Calculated properties

RuAl (No. 221), step kink (step edge ∥ [1-11]) on the (110) surface, unreconstructed, from vicinal (6 5 -2) and (10 7 -2) slabs (kink spacings 8.6 and 12.0 Å, terrace widths 8.0 and 8.9 Å), averaged over the four kink types
functional: r²SCAN+rVV10 on rescaled PBEsol geometries
remark: this method missed its lab check; not converged with the slab's thickness or the k-mesh; run without spin, though a magnetic state lies lower; negative in at least one functional, perhaps from numerical error or the kinks' interaction; may include a rearrangement that the flat terrace's cell can't make
kink formation energy E_k: 238 meV